Computed values

HSE12s predicts that Sc2CrAuC in P4/mmm (at 4 GPa) has a net spin moment of 0.55 μB per atom.
DFT-LDA predicts that Ag2Ga2S3Te in P3m1, No. 156 (lattice parameters set to In2Ga2S3Te values) has a density of electronic states g(E) within roughly 0.2 eV on either side of the Fermi level of 0.423 states/eV per atom.
DFT (PBEsol) gives PbSnSSe in R3m, No. 160 a mean atomic volume of 26.0 Å³ per atom.
DFT (PBEsol) predicts that K2In2SiGe3O12 in P1, No. 1 has a mean atomic volume of 13.2 Å³ per atom.
DFT (PBEsol) predicts that MgCdS2 in I-42d, No. 122 has a theoretical electronic band gap of 2.10 eV.
AM05 predicts that Mg3Au2Ag in P4/mmm, No. 123 has a mean atomic volume of 17.4 Å³ per atom.
HSE06 hybrid DFT gives Zn7S5Te2 in R3m, No. 160 a theoretical direct band gap of 1.146 eV and a hole conductivity effective mass (directional harmonic mean) of 0.315 mₑ.
rVV10 gives Hf2SnSSe5 in Cm, No. 8 a modulus of rigidity (Hill average) of 17.76 GPa, a VRH Young's modulus of 45.64 GPa and a Poisson's ratio (Voigt–Reuss–Hill average) of 0.285.
PET-OMAD-S (machine-learned potential) gives Lu2Pd2Si in Immm, No. 71 a lowest zone-center optical phonon frequency (negative if imaginary) of 79.96 cm^-1.
DFT-LDA predicts that ZrCl4 in I-42m has a theoretical electronic band gap of 3.99 eV.
DD-RSH-CAM predicts that Mg4InGaAs2N8 in Pm has a theoretical electronic band gap of 3.95 eV.
DFT (PBEsol) predicts that K2N3Br in P4/mbm, No. 127 has a mean atomic volume of 21.0 Å³ per atom.